First-principles data

Within HSE06, Ni₅Sb₄O₁₅ in P3̄, No. 147 is found to have a calculated band gap of 1.44 eV.

Within r²SCAN+rVV10, a (1 5 1) slab of Tb₅Ag₂Sb in Fmmm, No. 69 is found to have a work function of 3.34 eV.

Within r²SCAN+U, CdV₇F₁₆ in Immm, No. 71 (remark: the magnetic order is undecided) is found to have a net magnetic moment of 0.12 μB per atom.

Sr2Ca2Be3(SO4)F12 in P1 was studied in r²SCAN+rVV10, where its formation energy equals -3.57 eV per atom.